First-principles data

the gas-phase reaction Ru(acnac)2 → Ru(acnac) + acnac, acnac: 4-methylamino-3-penten-2-onato by r2SCAN-D4//PBE0-D3(BJ) (remark: not checked against measurements) → bond dissociation enthalpy (BDE) at 298 K 436.7 kJ/mol
clean TiSi2(001) with the C54 structure, reaction C4H7O* → C3H7* + CO* at a full inhibitor layer of butanal (bound by butanal → C4H7O* + H*; 3.8 per nm²), 1.57 nm² cell by transition-state theory on rev-vdW-DF2//r2SCAN+rVV10 (remark: r2SCAN+rVV10 missed its lab check on layers' densities and losses; the slab has a lower form) → Arrhenius Ea of the forward reaction at 250 °C 1.44 eV, 250 °C rate constant in the forward direction, as log10(k/s⁻¹) -0.4, lg(rf / s⁻¹) per site, reverse reaction excluded, T = 250 °C -0.4
amorphous InGaZnO4 with 6.9 OH per nm², O atom (in C2H6GaO; bonded to H and Ga, and to Ga of the surface) of the adsorbed product of the step O-GaEt2* + H2O → O-GaEt(OH)* + C2H6 (earlier: GaEt3 binds at O-H and loses Et as C2H6), coverage 0.86 per nm² by r2SCAN on r2SCAN+rVV10 geometries (remark: one small patch, and a learned potential made the glass; the surface is metastable, as it has a lower form; the product may have lower forms) → ground-state QTAIM charge of O -1.26 e, Bader charge of O with the core hole (hole charge included) -0.82 e, core-hole-induced increase in the adsorbate's Bader electron count (overestimates CT) 0.25
BHI on Cu(111) by optB88-vdW//rev-vdW-DF2 (remark: the same calculation in rev-vdW-DF2 missed its lab check; some starts fell apart, so it may be short-lived) → ΔE_form with BH3, HI and H2 gases as the energy reference -1.54 eV
the reaction Al(C2H5)2(acac)* → Al(C2H5)2* + acac* on Al/Co-terminated CoAl(110), acac: acetylacetonate by harmonic transition-state theory on r2SCAN+rVV10//rev-vdW-DF2 (remark: the same calculation in rev-vdW-DF2 missed its lab check on barriers; the program warned about an electronic state; DFT didn't follow the whole path; the slab's lower magnetic state isn't used) → log10 of the forward rate constant in s⁻¹ at 200 °C 3.7, log10 of the forward rate constant in s⁻¹ at 300 °C 5.4, log10 of the forward rate constant in s⁻¹ at 400 °C 6.5, log₁₀(k_−1/s⁻¹), reverse step, per site with θ = 1 for each reacting adsorbate, T = 300 °C 6.0, log10 of the reactive sticking probability at 300 °C 0.0
short-circuited W(110)/Hf0.5Zr0.5O2(001)/W(110) capacitor with a polar Pca2_1 film, 8 cation planes thick, ordered alloy, bcc W strained to fit the film, abrupt single-domain model, polarization counted from cubic fluorite, with 1/6 O removed for each outermost cation at its top interface, polarized toward the top interface by r2SCAN+rVV10 (remark: not checked against measurements) → polarization along the film normal for the mid-film structure at zero electric field, with respect to cubic fluorite 57.5 μC cm⁻², electric displacement field at the center of the film 57.9 μC cm⁻², out-of-plane strain at the film centre with respect to bulk constrained to the same in-plane lattice -0.2 %, mean out-of-plane polar cation–anion displacement δz in the bulk crystal 0.29 angstrom
rutile TiO2 with 2 Ti replaced by Lu and 1 oxygen vacancy in a supercell of 16 formula units, lowest arrangement found, stress-free, space group P1 by r2SCAN+rVV10 (remark: not checked against measurements; the rutile cell can't hold a distortion that may lower it; 4f levels left out) → calculated bandgap energy 2.5 eV
reaction Ru(chd)(CO)3* → Ru(cyclo[CH2CHCHCHCHCH])(CO)3* + H* on Ru(10-15), chd: 1,3-cyclohexadiene by RPBE//rev-vdW-DF2 (remark: the barrier may be far too high, as the path may not begin at the reactant's lowest pose; it probably has a faster way to split) → energy barrier for the surface reaction from the adsorbed initial state 1.16 eV, ETS − E(gas-phase reactant) -0.19 eV